At the r2SCAN meta-GGA level, PbGe24Si11O72 (space group P222) shows a ΔHf of -2.1 eV/atom.

At the r2SCAN meta-GGA level, Cu2AcSi2 (space group I4/mmm) shows a ΔHf of -0.5 eV/atom.

At the r2SCAN meta-GGA level, Cr2VB4 (space group Immm) (spin polarization neglected) shows a ΔHf of -0.6 eV/atom.

At the r2SCAN+rVV10 level, TaAu2AgTe4 (space group P4/n) shows a ΔHf of 0.0 eV/atom.